DFT results

## zircon-type hafnium silicate, N substituting for O
DD-RSH-CAM results
N–O nearest-neighbour bond length for charge +5: 1.16 Å
N off-site displacement, q = +5: 1.70 Å
N–O nearest-neighbour bond length for charge +4: 1.13 Å
N off-site displacement, q = +4: 1.31 Å
N–Si nearest-neighbour bond length for charge 0: 1.71 Å
N off-site displacement, q = 0: 0.01 Å

## cubic scandium oxide, N interstitial
DD-RSH-CAM results
N–O nearest-neighbour bond length for charge +3: 1.24 Å
N–O nearest-neighbour bond length for charge +2: 1.32 Å
N–O nearest-neighbour bond length for charge 0: 1.31 Å
N–O nearest-neighbour bond length for charge -1: 1.43 Å

## rhombohedral barium titanate, N interstitial
r2SCAN results
N–O nearest-neighbour bond length for charge +5: 1.26 Å
N–O nearest-neighbour bond length for charge +3: 1.28 Å
N–O nearest-neighbour bond length for charge +2: 1.37 Å
N–O nearest-neighbour bond length for charge 0: 1.31 Å
N–O nearest-neighbour bond length for charge -1: 1.38 Å